Calculated properties

At the rVV10 level, SnWS2Se2 (C2/m, #12) shows an E_form of -0.4 eV per atom.
According to vdW-DF, ordered ZrS1.5Se0.5 (Fmm2, #42) has a theoretical energy band gap of 0.0 eV.
At the TM level, CaPbC2O6 (R-3, #148) shows a theoretical energy band gap of 4.2 eV.
According to HSE03, Ni2CuAl3 (P3m1, #156) has a DOS within ~0.2 eV of E_F of 0.289 states/eV per atom.
According to LDA, a sheet of B2NP (on the lattice of B2NAs) has an electron affinity (EA) of 4.0 eV.
At the r2SCAN level, Rh7Ag (Fm-3m) shows a density ρ of 12.19 g/cm3, a mean nearest-neighbour (NN) spacing of 2.712 Å, a lattice parameter a of 7.670 Å and a mean distance d_avg of the 12 nearest atoms from the Ag site of 2.712 Å.
According to HSE06, Hf2Sn (I4/mmm, #139) (+3% (001) biaxial strain) has a theoretical energy band gap of 0.0 eV.
According to PBEsol, BaPbUCoO6 (I-4m2, #119) has a volume per atom of 13 Å^3/atom.
At the r2SCAN level, Nb4Ga3 (P6/mmm, #191) shows a DOS within ~0.2 eV of E_F of 0.757 states/eV per atom.
According to r2SCAN, ordered Ag2Te0.5Se2.5 (I4/m, #87) has an E_form of -0.1 eV per atom.
According to r2SCAN, Ba3Sc2Cu2O5S2 (I4/mmm) (+1% biaxial strain in the (110) plane) has a m_e* of 0.46 m_0.
At the PET-MAD-S 1.6+D3(BJ) (machine-learned potential) level, PAt3 (R-3, #148) (+1.5% (0001) biaxial strain) (remark: doubtful: it relaxed to a cell whose proportions differ from the given one's by over 8%) shows an E(ε) − E(0) of 1.296 meV per atom and an avg. in-plane stress (+ = tension) of 0.298 GPa.